Simulation summary

Q: What does HSE06 with spin-orbit coupling where it matters, over all directions give for CrVO4-type InPO4 (Cmcm, #63) (carriers: electrons)?
A: The m_e* is 0.40 m_0.

Q: What does r2SCAN+rVV10 give for monoclinic Mg11CdZn12O24 (Pm, #6)?
A: The m_e* is 0.30 m_0.

Task: estimate the HSE06 with spin-orbit coupling where it matters, over all directions result for CdZnBe2O4 (Pc) (carriers: electrons).
Answer: m_e* 0.38 m_0

Task: estimate the HSE06 with spin-orbit coupling where it matters, over all directions result for orthorhombic Ag2HgSiO4 (Fmm2, #42).
Answer: m_e* 0.34 m_0

Q: What does HSE06 with spin-orbit coupling where it matters, over all directions give for hexagonal Ba5(AsO4)3F (P63/m, #176) (carriers: electrons)?
A: The m_e* is 0.45 m_0.

Task: estimate the r2SCAN+rVV10 result for monoclinic SbO(SO4)F (P21/c, #14).
Answer: m_e* 0.95 m_0

Q: What does r2SCAN+rVV10, without spin-orbit coupling, over all directions give for monoclinic SiS2 (P21/c, #14)?
A: The m_e* is 0.59 m_0.

Q: What does r2SCAN+rVV10 give for Ga2AlGe3As3O18 (P312)?
A: The m_e* is 0.29 m_0.

Task: estimate the HSE06 with spin-orbit coupling where it matters, over all directions result for Be2GaPN4 (I-42m).
Answer: m_e* 0.36 m_0

Task: estimate the HSE06 with spin-orbit coupling where it matters, over all directions result for rock-salt CaO (Fm-3m).
Answer: m_e* 0.55 m_0
When CaO (phase not stated) is measured, the electron mass is 0.68 m_e (700 to 800 K, polaron, Hall mobility).

Q: What does HSE06 with spin-orbit coupling where it matters, over all directions give for tetragonal Mg4ZnO5 (I4/m, #87)?
A: The m_e* is 0.36 m_0.

Q: What does HSE06 with spin-orbit coupling where it matters, over all directions give for orthorhombic Mg7Zn3O10 (Pmmn, #59) (carriers: electrons)?
A: The m_e* is 0.51 m_0.

Task: estimate the r2SCAN+rVV10 result for orthorhombic Al2GeSb2SiO12 (Cmm2, #35).
Answer: m_e* 0.37 m_0

Task: estimate the r2SCAN+rVV10 result for rhombohedral LiDyO2 (R-3m, #166).
Answer: m_e* 0.81 m_0

Q: What does HSE06 with spin-orbit coupling where it matters, over all directions give for trigonal HgW2Se2S2 (P-3m1, #164) (carriers: both)?
A: The m_e* is 0.11 m_0.

Q: What does r2SCAN+rVV10, without spin-orbit coupling, over all directions give for rhombohedral SrMgSbCl (R-3m, #166)?
A: The m_e* is 0.35 m_0.

Task: estimate the r2SCAN, without spin-orbit coupling, over all directions result for LiBS2 (I-42d).
Answer: m_e* 0.42 m_0

Q: What does r2SCAN+rVV10, without spin-orbit coupling, over all directions give for monoclinic ZnBe4Se4S (P21, #4)?
A: The m_e* is 0.51 m_0.

Q: What does r2SCAN+rVV10, without spin-orbit coupling, over all directions give for monoclinic Ba2SiTe2S2 (P21/m, #11)?
A: The m_e* is 0.58 m_0.

Q: What does r2SCAN+rVV10, without spin-orbit coupling, over all directions give for rhombohedral CaSnF6 (R-3, #148)?
A: The m_e* is 0.72 m_0.

Q: What does HSE06 with spin-orbit coupling where it matters, over all directions give for rhombohedral LuYO3 (R-3, #148)?
A: The m_e* is 0.46 m_0.

Q: What does HSE06 with spin-orbit coupling where it matters, over all directions give for BaSi4O9 (P-6c2)?
A: The m_e* is 0.61 m_0.

Q: What does HSE06 with spin-orbit coupling where it matters, over all directions give for monoclinic ZnGa4SnSi3O15 (P21/m, #11) (carriers: electrons)?
A: The m_e* is 0.47 m_0.

Task: estimate the HSE06 with spin-orbit coupling where it matters, over all directions result for CaAl3BO7 (C2).
Answer: m_e* 0.47 m_0

Task: estimate the r2SCAN, without spin-orbit coupling, over all directions result for monoclinic LiCuBeAl2S5 (P21, #4).
Answer: m_e* 0.70 m_0

Q: What does r2SCAN+rVV10 give for orthorhombic Cs3HI2 (Amm2, #38)?
A: The m_e* is 0.66 m_0.

Q: What does r2SCAN+rVV10, without spin-orbit coupling, over all directions give for cubic Mg4Ga6Se13 (I-43m, #217)?
A: The m_e* is 0.20 m_0.

Task: estimate the HSE06 with spin-orbit coupling where it matters result for monoclinic Sc2Ga4O9 (C2/m, #12) (carriers: electrons).
Answer: m_e* 0.42 m_0

Q: What does r2SCAN+rVV10 give for orthorhombic Ga3AlO6 (Pna21, #33)?
A: The m_e* is 0.31 m_0.

Task: estimate the r2SCAN, over all directions result for monoclinic Sr3As2S6 (C2/c, #15).
Answer: m_e* 0.77 m_0

Task: estimate the HSE06 with spin-orbit coupling where it matters, over all directions result for orthorhombic Mg2GaPN4 (Pmn21, #31).
Answer: m_e* 0.33 m_0

Task: estimate the r2SCAN+rVV10 result for cubic HgAl2O4 (Fd-3m, #227).
Answer: m_e* 0.27 m_0